Computed values

Ba3Np2Hf2O13 (I4/mmm) was studied in r2SCAN, where its largest atomic moment equals 0.89 μB, its magnetisation equals 0.00 T and its lead of parallel spins over the best other order equals -5 meV per magnetic atom.